Calculated properties

La6Ag5Al, (010)-cut slab, roughly 8 Å in thickness, a {110} face of the cubic parent, outermost silver substituted with zinc | LDA (remark: doubtful) | density of states within about 0.2 eV of the Fermi level: 1.069 states/eV per atom